Calculated properties

PdCs2As2 (Cmcm, no. 63) (spin-restricted) was studied in r²SCAN+rVV10, where its formation energy equals -0.66 eV per atom.